We ran rev-vdW-DF2 on the band of the wag of SbH2 bonded to Ge (one mode per cell) at the reacting site after the step SbH3(g) → SbH2* + H* (at the two atoms of one dimer (bare Ge and bare Ge)) on Si(001)-(2×1):H surface (termination intact outside the sites involved) (2.4 nm² cell) (remark: not checked against measurements; the product may have lower forms) and found that its out-of-plane IR intensity per cell is 13 km/mol.
We ran r²SCAN+rVV10 on the band of the O-H stretch of OH bonded to Hf (the lower in wavenumber of 2 such; one mode per cell) at the reacting site after the step Hf-O-H* + SiCl4 → Hf-O-SiCl3* + HCl (earlier: HfCl4 binds at O-H and loses Cl as HCl, then H2O replaces the grafted group's Cl with OH, releasing HCl (three times)) on hydroxylated (101) face of α-cristobalite SiO2 with 4.9 OH nm⁻² present as single silanols (1.6 nm² cell) (remark: not checked against measurements; the product may have lower forms) and found that its out-of-plane IR intensity per cell is 17 km/mol.